First-principles data

Within r²SCAN, the point defect Ga_{Zn} in MgZn2CrN4 (No. 31) (1 out of 8) is found to have a lattice constant a of 6.452 Å, a lattice constant b of 5.505 Å, a lattice constant c of 5.191 Å, a mean distance from the doped site to its 4 nearest neighbours of 1.942 Å and a change in volume per atom of 0.070 %.

TiAg4 (C2/m) was studied in r²SCAN, where its lattice constant a equals 9.196 Å, its lattice constant b equals 3.980 Å and its lattice constant c equals 6.500 Å.

Within r²SCAN, Ca substituting for Na in NaAcPb2S4 (I4/mmm) (1 in 4) is found to have a lattice constant a of 6.000 Å, a lattice constant c of 11.98 Å, a mean distance from the doped site to its 6 nearest neighbours of 2.913 Å and a change in volume per atom of 0.462 %.

Within r²SCAN, the point defect Sr_{Ba} in BaAgSeF (No. 129) (1 out of 8) is found to have a lattice constant a of 4.332 Å, a lattice constant c of 9.466 Å, a mean distance from the doped site to its 4 nearest neighbours of 2.480 Å and a change in volume per atom of -1.194 %.

Within r²SCAN, Sr2Sb2O7 (No. 63) is found to have a lattice constant a of 3.953 Å, a lattice constant b of 27.45 Å, a lattice constant c of 5.689 Å, a density of 5.711 g/cm³, a mean distance to the nearest neighbour of 2.048 Å and a mean distance from Sr to its 6 nearest neighbours of 2.580 Å.

VMo4 (No. 166) was studied in r²SCAN, where its lattice constant a equals 4.405 Å, its lattice constant c equals 13.50 Å, its density equals 9.544 g/cm³, its mean distance to the nearest neighbour equals 2.684 Å and its shortest distance between two atoms equals 2.681 Å.

The point defect Hg_{Zn} in Cu2ZnSiSTe3 (No. 8) (1 out of 4) was studied in r²SCAN, where its lattice constant a equals 8.218 Å, its lattice constant b equals 8.304 Å, its lattice constant c equals 7.017 Å, its mean distance from the doped site to its 4 nearest neighbours equals 2.762 Å and its change in volume per atom equals 1.531 %.

Hf5Ru4Zn (No. 123) was studied in r²SCAN, where its lattice constant a equals 3.230 Å and its lattice constant c equals 16.31 Å.

BaH2O7Br2 (No. 15) was studied in r²SCAN, where its lattice constant a equals 12.88 Å, its lattice constant b equals 7.940 Å and its lattice constant c equals 9.062 Å.

The point defect Ni_{Rh} in BaRh2P2 (No. 139) (1 out of 10) was studied in r²SCAN, where its lattice constant a equals 3.962 Å, its lattice constant c equals 12.60 Å, its mean distance from the doped site to its 4 nearest neighbours equals 2.241 Å and its change in volume per atom equals -0.299 %.

Within r²SCAN+rVV10, TiMo2TaSe8 (No. 25) is found to have a lattice constant a of 3.375 Å, a lattice constant b of 12.91 Å and a lattice constant c of 5.890 Å.

Within r²SCAN, Pb substituting for Ga (next to 3 As and 1 P) in Ga2AlPAs2 (C2) (1 in 12) is found to have a lattice constant a of 5.640 Å, a lattice constant b of 16.92 Å, a lattice constant c of 5.651 Å, a mean distance from the doped site to its 4 nearest neighbours of 2.713 Å and a change in volume per atom of 2.454 %.